{"compound": "SrSn3Te4", "space_group": "P4/mmm", "system": "electrons in the conduction band", "method": "HSE06 + spin-orbit coupling", "thermopower at 300 K for a doping level of 1e+18 cm⁻³ [μV K⁻¹]": -235, "thermopower at 300 K for a doping level of 1e+19 cm⁻³ [μV K⁻¹]": -106, "thermopower at 300 K for a doping level of 1e+20 cm⁻³ [μV K⁻¹]": -65}
{"compound": "defect zinc-blende Si3P4", "system": "electrons in the conduction band", "method": "r2SCAN + spin-orbit coupling", "remark": "The undoped crystal's own electrons and holes change the coefficient by 10 μV/K or more up to 10¹⁸ per cm³ at 600 K and up to 10¹⁹ at 900 K, and the second set's often at heavier doping and lower temperature too. Those values hang on the gap, and on giving electrons and holes the same relaxation time. r2SCAN usually makes a gap too narrow. HSE06 gives these bands a gap of 1.02 eV", "thermopower at 300 K for a doping level of 1e+18 cm⁻³ [μV K⁻¹]": -494, "thermopower at 300 K for a doping level of 1e+19 cm⁻³ [μV K⁻¹]": -298, "thermopower at 300 K for a doping level of 1e+20 cm⁻³ [μV K⁻¹]": -123, "thermopower at 300 K for a doping level of 1e+21 cm⁻³ [μV K⁻¹]": -36}
{"compound": "LiNO3·3H2O", "space_group": "Cmcm", "system": "hole transport", "method": "HSE06 + spin-orbit coupling", "remark": "The holes are so heavy that they may hop rather than move in bands, which the calculation assumes", "thermopower at 300 K for a doping level of 1e+18 cm⁻³ [μV K⁻¹]": 776, "thermopower at 300 K for a doping level of 1e+19 cm⁻³ [μV K⁻¹]": 577, "thermopower at 300 K for a doping level of 1e+20 cm⁻³ [μV K⁻¹]": 379, "thermopower at 300 K for a doping level of 1e+21 cm⁻³ [μV K⁻¹]": 183}
{"compound": "hexagonal barium titanate", "system": "electrons in the conduction band", "method": "HSE06 + spin-orbit coupling", "thermopower at 300 K for a doping level of 1e+18 cm⁻³ [μV K⁻¹]": -443, "thermopower at 300 K for a doping level of 1e+19 cm⁻³ [μV K⁻¹]": -250, "thermopower at 300 K for a doping level of 1e+20 cm⁻³ [μV K⁻¹]": -88, "thermopower at 300 K for a doping level of 1e+21 cm⁻³ [μV K⁻¹]": -62}
{"compound": "ABBF", "space_group": "R3", "system": "hole transport", "method": "r2SCAN + spin-orbit coupling", "thermopower at 300 K for a doping level of 1e+18 cm⁻³ [μV K⁻¹]": 726, "thermopower at 300 K for a doping level of 1e+19 cm⁻³ [μV K⁻¹]": 528, "thermopower at 300 K for a doping level of 1e+20 cm⁻³ [μV K⁻¹]": 331, "thermopower at 300 K for a doping level of 1e+21 cm⁻³ [μV K⁻¹]": 142}
{"compound": "La6Al2GeS14", "space_group": "P3", "system": "hole transport", "method": "HSE06 + spin-orbit coupling", "thermopower at 300 K for a doping level of 1e+18 cm⁻³ [μV K⁻¹]": 486, "thermopower at 300 K for a doping level of 1e+19 cm⁻³ [μV K⁻¹]": 293, "thermopower at 300 K for a doping level of 1e+20 cm⁻³ [μV K⁻¹]": 132, "thermopower at 300 K for a doping level of 1e+21 cm⁻³ [μV K⁻¹]": 38}
{"compound": "high-temperature barium metasilicate", "system": "hole transport", "method": "HSE06 + spin-orbit coupling", "remark": "The holes are so heavy that they may hop rather than move in bands, which the calculation assumes", "thermopower at 300 K for a doping level of 1e+18 cm⁻³ [μV K⁻¹]": 754, "thermopower at 300 K for a doping level of 1e+19 cm⁻³ [μV K⁻¹]": 555, "thermopower at 300 K for a doping level of 1e+20 cm⁻³ [μV K⁻¹]": 358, "thermopower at 300 K for a doping level of 1e+21 cm⁻³ [μV K⁻¹]": 172}
{"compound": "KMgBO3", "space_group": "P213", "system": "holes", "method": "r2SCAN + spin-orbit coupling", "remark": "The holes are so heavy that they may hop rather than move in bands, which the calculation assumes", "thermopower at 300 K for a doping level of 1e+18 cm⁻³ [μV K⁻¹]": 791, "thermopower at 300 K for a doping level of 1e+19 cm⁻³ [μV K⁻¹]": 593, "thermopower at 300 K for a doping level of 1e+20 cm⁻³ [μV K⁻¹]": 394, "thermopower at 300 K for a doping level of 1e+21 cm⁻³ [μV K⁻¹]": 190}
{"compound": "Bi3SbTe6", "space_group": "R-3m", "system": "electrons in the conduction band", "method": "HSE06 + spin-orbit coupling", "thermopower at 300 K for a doping level of 1e+18 cm⁻³ [μV K⁻¹]": -100, "thermopower at 300 K for a doping level of 1e+19 cm⁻³ [μV K⁻¹]": -191, "thermopower at 300 K for a doping level of 1e+20 cm⁻³ [μV K⁻¹]": -48}
{"compound": "TiNb(PO4)3", "space_group": "R3c", "system": "electrons", "method": "HSE06 + spin-orbit coupling", "remark": "The electrons are so heavy that they may hop rather than move in bands, which the calculation assumes", "thermopower at 300 K for a doping level of 1e+18 cm⁻³ [μV K⁻¹]": -731, "thermopower at 300 K for a doping level of 1e+19 cm⁻³ [μV K⁻¹]": -533, "thermopower at 300 K for a doping level of 1e+20 cm⁻³ [μV K⁻¹]": -336, "thermopower at 300 K for a doping level of 1e+21 cm⁻³ [μV K⁻¹]": -145}
{"compound": "La3SbO7", "space_group": "Cmcm", "system": "electrons in the conduction band", "method": "HSE06 + spin-orbit coupling", "thermopower at 300 K for a doping level of 1e+18 cm⁻³ [μV K⁻¹]": -428, "thermopower at 300 K for a doping level of 1e+19 cm⁻³ [μV K⁻¹]": -235, "thermopower at 300 K for a doping level of 1e+20 cm⁻³ [μV K⁻¹]": -82, "thermopower at 300 K for a doping level of 1e+21 cm⁻³ [μV K⁻¹]": -21}
{"compound": "BiInS2", "space_group": "C2/m", "system": "hole transport", "method": "HSE06 + spin-orbit coupling", "thermopower at 300 K for a doping level of 1e+18 cm⁻³ [μV K⁻¹]": 15, "thermopower at 300 K for a doping level of 1e+19 cm⁻³ [μV K⁻¹]": 15, "thermopower at 300 K for a doping level of 1e+20 cm⁻³ [μV K⁻¹]": 17, "thermopower at 300 K for a doping level of 1e+21 cm⁻³ [μV K⁻¹]": 8}
{"compound": "CuGaTeS", "space_group": "Cc", "system": "electrons", "method": "HSE06 + spin-orbit coupling", "thermopower at 300 K for a doping level of 1e+18 cm⁻³ [μV K⁻¹]": -254, "thermopower at 300 K for a doping level of 1e+19 cm⁻³ [μV K⁻¹]": -95, "thermopower at 300 K for a doping level of 1e+20 cm⁻³ [μV K⁻¹]": -49}
{"compound": "double perovskite NaLaMgWO6", "space_group": "C2/m", "system": "electrons in the conduction band", "method": "r2SCAN + spin-orbit coupling", "thermopower at 300 K for a doping level of 1e+18 cm⁻³ [μV K⁻¹]": -601, "thermopower at 300 K for a doping level of 1e+19 cm⁻³ [μV K⁻¹]": -403, "thermopower at 300 K for a doping level of 1e+20 cm⁻³ [μV K⁻¹]": -208, "thermopower at 300 K for a doping level of 1e+21 cm⁻³ [μV K⁻¹]": -47}
{"compound": "dysprosium vanadate", "space_group": "I41/amd", "system": "electrons in the conduction band", "method": "r2SCAN + spin-orbit coupling", "thermopower at 300 K for a doping level of 1e+18 cm⁻³ [μV K⁻¹]": -515, "thermopower at 300 K for a doping level of 1e+19 cm⁻³ [μV K⁻¹]": -319, "thermopower at 300 K for a doping level of 1e+20 cm⁻³ [μV K⁻¹]": -140, "thermopower at 300 K for a doping level of 1e+21 cm⁻³ [μV K⁻¹]": -38}
{"compound": "AgZn2GaSe4", "space_group": "I-42m", "system": "hole transport", "method": "r2SCAN + spin-orbit coupling", "thermopower at 300 K for a doping level of 1e+18 cm⁻³ [μV K⁻¹]": 509, "thermopower at 300 K for a doping level of 1e+19 cm⁻³ [μV K⁻¹]": 318, "thermopower at 300 K for a doping level of 1e+20 cm⁻³ [μV K⁻¹]": 155, "thermopower at 300 K for a doping level of 1e+21 cm⁻³ [μV K⁻¹]": 62}